DFT results

| Compound | Space group | Case | Functional | Remark | Result |
|---|---|---|---|---|---|
| rutile SnO₂ | - | substitutional Cr impurity at the Sn site, charge q = 0, 2S = 2, n_def = 1×10²⁰ cm⁻³, direction-averaged | HSE06 (partly with r2SCAN force constants) + T-matrix and Boltzmann transport | the same calculation in r2SCAN missed its lab check; leaves out scattering by the defect's spin or reorientation | lattice thermal conductivity at 200 K 62.4 W/(m K); lattice thermal conductivity at 400 K 29.6 W/(m K); lattice thermal conductivity at 600 K 19.4 W/(m K) |
| SiO₂(101) (α-cristobalite, single SiOH: 4.9 nm⁻²) | - | C atom (in C4H11O2Si; bonded to 3 H and C; one of 2 alike) of the adsorbed product of the step O-Si(OEt)3* → O-SiH(OEt)2* + MeCH=O (earlier: Si(OEt)4 binds at O-H and loses OEt as EtOH), surface coverage 0.61 nm⁻² | r2SCAN on r2SCAN+rVV10 geometries | the product may have lower forms | Bader charge of C (ground state) 0.02 e; Bader charge of C (with the core hole, counting its charge) -1.08 e; adsorbate's gain of Bader electrons with the core hole (which overstates the charge transfer) 0.06; range of the initial-state C 1s shifts over the like atoms (highest less lowest) 0.06 eV |
| beta-Si3N4 | P63/m | B on Si's site next to a vacancy of N, on the N site with 3 Si neighbours at a mean 1.73 Å, net spin 1 μB at charge -1 and 0 μB at charge -2 | DFT (r2SCAN) | one charge is never the lowest (negative U); the pair isn't bound at some charges | mass-weighted displacement ΔQ between the charge states (-1/-2) 5.62 amu^½ Å; largest displacement of an atom between the charge states (-1/-2) 0.80 Å |
| Ag at the Σ7 (321)[-111] symmetric tilt grain boundary in bcc Mo | - | 1.08 solute atoms per nm² | DFT (PBEsol) | the same calculation in r2SCAN missed its lab check | segregation energy from its most stable site in bulk Mo (negative if bound) (most stable site) -0.76 eV |
| bare Rh(111) following nitrogen adsorption, 4.0 × 10¹⁴ cm⁻² N added | - | cell area 0.75 nm² | r2SCAN+rVV10 | its electronic state is in doubt; r2SCAN+rVV10's magnetism here may be an artefact | mean Bader charge before the modification (surface Rh bonded to 1 N of the added atoms) -0.05 e; mean Bader charge after the modification (surface Rh bonded to 1 N of the added atoms) 0.21 e; mean length of the intact back bonds to Rh before the modification (surface Rh bonded to 1 N of the added atoms) 2.668 Å; mean length of the intact back bonds to Rh after the modification (surface Rh bonded to 1 N of the added atoms) 2.699 Å |
| gas-phase abstraction from RhH(CO)₄ by atomic chlorine to form Rh(CO)₄ and HCl | - | - | transition-state theory with Eckart tunneling on PBE0-D3(BJ)//ωB97X-D3(BJ) | not checked against measurements; in ωB97M-V at 300 °C it's limited by collisions, so only an upper bound; overstated, as the saddle lies below the reactants | log10 of the rate constant in cm³ molecule⁻¹ s⁻¹ (100 °C, high-pressure limit) -9.4; log10 of the rate constant in cm³ molecule⁻¹ s⁻¹ (200 °C, high-pressure limit) -9.3; log10 of the rate constant in cm³ molecule⁻¹ s⁻¹ (300 °C, high-pressure limit) -9.3; log10 of the rate constant in cm³ molecule⁻¹ s⁻¹ (400 °C, high-pressure limit) -9.3 |
| amorphous In-Ga-Zn oxide (In:Ga:Zn = 2:1:2) | - | O atom (bonded to 2 Ga and 2 Zn; 3.45 Å from the defect) at an O vacancy holding two H (charge +2; as one H on metal and a hydroxyl; the missing O was bonded to 2 In and 1 Zn; nearest metals In at 1.8 Å, Zn at 2.5 Å, Zn at 2.7 Å, In at 2.8 Å and Zn at 3.2 Å) | DFT (r2SCAN) | not checked against measurements; a learned potential made the glass; the structure isn't a minimum in HSE06; includes a lasting rearrangement of the glass; without the cell's charged background, about 0.2 eV higher per unit of positive charge; with the core hole its sign may differ | initial-state O 1s binding-energy shift (relative to its element's mean in the defect-free film) 0.52 eV; initial-state O 1s binding-energy shift (relative to the same atom without the defect) 0.36 eV |
| low-density a-InGaZnO₄ model with ρ = 4.75 g·cm⁻³ | - | In atom (bonded to 5 O; to 6 O without the defect; 2.25 Å from the defect) at an O vacancy (charge +2; the missing O was bonded to 3 In and 1 Ga; nearest metals In at 2.0 Å, In at 2.2 Å, Ga at 2.4 Å, In at 2.8 Å and Zn at 3.6 Å) | HSE06 on r2SCAN geometries | such values missed their lab check, which had only other elements; a learned potential made the glass; includes a lasting rearrangement of the glass | quadrupole coupling C_Q of ¹¹⁵In -117 MHz |
| 2H-MoS₂ | No. 194 | F–Ti defect pair (F_{S}–Ti_{Mo}), 2H phase, at the experimental lattice parameters, q = -1 | DFT (r2SCAN) | - | Bader charge of S (one atom 2.3 Å from the defect's centre) -0.73 e; Bader charge of Mo (mean over 2 atoms 2.5 Å from the defect's centre) 1.28 e; Bader charge of S (mean over 2 atoms 2.6 Å from the defect's centre) -0.74 e; Bader charge of S (mean over 2 atoms 3.2 Å from the defect's centre) -0.73 e; Bader charge of Mo (one atom 3.3 Å from the defect's centre) 1.23 e; Bader charge of Mo (one atom 3.4 Å from the defect's centre) 1.24 e |
| bixbyite In₂O₃ | - | substitutional Cr impurity at the In site, charge +2, spin 1/2, on the In site with 6 O at a mean 2.19 Å, about C2 symmetry, nucleus: In with 6 O at 2.12 to 2.32 Å, 3.35 Å from the atom with the most spin, mean of 2 alike | r2SCAN on HSE06 geometries | the isotropic part lacks core polarization | isotropic ¹¹⁵In hyperfine coupling a 82.8 MHz; axial ¹¹⁵In hyperfine coupling b (A∥ = a + 2b) 3.22 MHz |
| clean Ru(0001) surface | - | surface Ru atom (bonded to 9 Ru, and to O of the adsorbate; 0.1 Å above the adsorbate-free surface's top heavy atom; one of 2 alike) beside intact adsorbed 2,2,6,6-tetramethyl-3,5-heptanedione (enol), surface coverage 0.63 nm⁻² | r2SCAN ΔSCF on r2SCAN+rVV10 geometries | its lab check passed, but had no case like this | core-level Ru 3d5/2 binding energy (from the Fermi level, calibrated to one measured line) 279.72 eV; core-level Ru 3d5/2 binding-energy shift (relative to the substrate's own line) -0.28 eV; initial-state part of the Ru 3d5/2 shift (relative to the substrate's own line) -0.20 eV; final-state (screening) part of the Ru 3d5/2 shift (relative to the substrate's own line) -0.08 eV |
| TiN | No. 225 | periodically ordered alloy containing 1 Ta_Ti per 8 Ti lattice sites, neutral Ti7TaN8 cell of symmetry Fm-3m, in tension along [100], other stresses relaxed | DFT (r2SCAN) | - | strain energy (at 15% tensile strain) 216.4 meV/atom; strain energy (at 17.5% tensile strain) 263.7 meV/atom |
| TaC(001)/m-HfO₂(001)/TaC(001) stack | - | O atom (bonded to 3 Hf at 2.11 to 2.25 Å and 1 Ta at 2.23 Å; 3.8 Å from the defect's centre; 2.2 Å into the monoclinic HfO2(001) from the electrode's outer plane) at an O vacancy (2.1 Å into the monoclinic HfO2(001) from the electrode's outer plane) in a stack | LAK ΔSCF on r2SCAN geometries | atoms' shifts narrowly missed their lab check; one small model of the interface; the stack has a lower, rebuilt form; atoms move off their sites; the oxide's binding energies are probably too high | core-level O 1s binding energy (from the Fermi level, calibrated to one measured line) 531.16 eV |
| Y in place of Hf at the (110) twin boundary in m-HfO₂ | - | substitutional on Hf, 1.8 Å off the boundary plane, supercell charge -1, area per solute 1.15 nm² | DFT (r2SCAN) | not checked against measurements; no finite-size charge correction | segregation energy from a substitutional site in bulk HfO2 (negative if bound) -0.08 eV |
| the aqueous conversion of [Mg(C2O4)(OH)(H2O)3]⁻ (octahedral, singlet, ligand bound by 2 carboxyl O) to [Mg(C2O4)(OH)(H2O)2]⁻ (trigonal bipyramidal, singlet, ligand bound by 2 carboxyl O) | - | balanced by liquid water; ligand, in any protonation state: oxalate | ωB97M-V/SMD//B3LYP-D4 with no outer waters | not checked against measurements | standard Gibbs energy change at 25 °C -1.5 kJ/mol |
| clean W(110) surface | - | one impact of a neutral 25 eV Ne atom, normally incident on a substrate at 0 K, aimed 0.1 Å off the outermost tungsten atom, along a line 0.10 Å from top-layer tungsten and 1.48 Å from tungsten 2.1 Å beneath the top, when the projectile experiences its largest force | r2SCAN+rVV10 on r2SCAN geometries | not checked against measurements; one trajectory, not a mean | potential energy (relative to the slab at rest and the projectile far away) 22.62 eV |
| bond-breaking step that turns adsorbed Hf(NH₃)Br into adsorbed Hf(NH₃) plus bromine adatom on Hf/N-terminated HfN(100) | - | - | RPBE//rev-vdW-DF2 | - | activation barrier from the adsorbed reactant 0.51 eV |
| the gas-phase protolysis SiH3N(CH3)2 + PH3 → CH3N(CH3)SiH2PH2 + H2 | - | - | PW6B95-D3(BJ)//ωB97X-D3(BJ) | the same calculation in ωB97M-V missed its lab check on activation energies | activation enthalpy at 298 K (from separated reactants, singlet path) 198.7 kJ/mol |
| AlRu | No. 221 | W randomly substituted for Al, Al-site fraction 24%, overall site fraction 11.8/100 | DFT (PBEsol) | - | root-mean-square displacement of the atoms from their lattice sites 0.05 Å; largest principal strain against the perfect crystal at equal volume (in any cell, uncertain by up to 2 points) 0.1 % |
| 3C-SiC | - | substitutional Be impurity at the Si site, 3C polytype, charge -1, spin 1/2, about C3v symmetry, nucleus: Si with 4 C at 1.86 to 1.90 Å, 1.86 Å from the atom with the most spin, mean of 3 alike | PBEsol on HSE06 geometries | the isotropic part lacks core polarization | isotropic ²⁹Si hyperfine coupling a 17.5 MHz; axial ²⁹Si hyperfine coupling b (A∥ = a + 2b) 0.22 MHz |
| TaN | No. 189 | cleavage fracture on (0001) planes, ε polymorph, split-plane cleavage (one layer's atoms shared across the two surfaces), one face N-terminated, the other exposing Ta and N | DFT (r2SCAN) | r2SCAN probably overstates the clean faces' magnetism; this cut was chosen for its relaxed work, and a flat one may break fewer bonds | rigid separation energy (at a rigid opening of 0.15 Å) 0.289 J/m²; rigid separation energy (at a rigid opening of 0.3 Å) 0.991 J/m²; rigid separation energy (at a rigid opening of 0.45 Å) 1.896 J/m²; rigid separation energy (at a rigid opening of 0.53 Å) 2.410 J/m²; rigid separation energy (at a rigid opening of 0.6 Å) 2.861 J/m²; rigid separation energy (at a rigid opening of 0.8 Å) 4.053 J/m² |
| RhAl | Pm-3m | Bi migration by the vacancy mechanism, on Al's site, paired with a vacancy of Al | DFT (r2SCAN) | not checked against measurements; an upper bound; activation energies built on it missed their lab check | migration barrier (in all three dimensions) 2.32 eV; top of the highest hop in which the guest moves (above the lowest guest-vacancy pair) 1.79 eV |
| SiH₃CH₃* on Ni/Si-terminated NiSi(111) bearing 1.3 pre-adsorbed N,N′-diisopropylacetamidinate (iPr-amd) ligands per nm² | - | 1.54 nm² cell, iPr-amd: N,N'-diisopropylacetamidinate | rev-vdW-DF2 | an adsorbed state may be short-lived | net Bader charge on the adsorbate -0.04 e; work function change on adsorption 0.07 eV; highest harmonic wavenumber of the adsorbate 3015 cm-1 |
| amorphous In-Ga-Zn oxide (In:Ga:Zn = 2:3:1) | - | Ga atom (bonded to 5 O; to 4 O without the defect; 2.52 Å from the defect) at interstitial H (charge +1; as a hydroxyl; nearest metals Ga at 2.5 Å, In at 2.6 Å, In at 2.8 Å, In at 2.8 Å and In at 3.1 Å) | LAK on r2SCAN geometries | such values missed their lab check; a learned potential made the glass | quadrupole coupling C_Q of ⁷¹Ga -23.5 MHz |